Computed values

Within r²SCAN, zinc-blende ZnS (F-43m) is found to have a hydrogenic donor ionization energy ED of 40.0 meV, an aB* of a hydrogen-like donor of 21.1 Å and an effective static dielectric constant seen by a point charge of 8.5. trigonal HfGa2S4 (P3m1) was studied in r2SCAN+rVV10, where its hydrogenic donor ionization energy ED equals 90.9 meV, its aB* of a hydrogen-like donor equals 6.0 Å and its effective static dielectric constant seen by a point charge equals 13.7.